Calculated properties

[RPBE] Sc3GaN2 (space group P63/mmc), (10-10) surface (remark: on (10−10), next to Ga and Sc): RPBE dissociative adsorption energy of H₂ (adjacent fragments) = -0.86 eV
[RPBE] Zn₅Ni₆Ti(001) slab (space group P2/m) (remark: on (001), next to Ni): RPBE dissociative adsorption energy of H₂ (adjacent fragments) = -0.68 eV
[RPBE] Cu₃Y₂Si(102) slab (space group Pmm2) (remark: on the Cu side of (102), next to Cu and Y): RPBE dissociative adsorption energy of H₂ (adjacent fragments) = -0.71 eV
[RPBE] SnScO(001) slab (space group P4/nmm) (remark: on the Sc side of (001), next to Sc): RPBE dissociative adsorption energy of H₂ (adjacent fragments) = -0.48 eV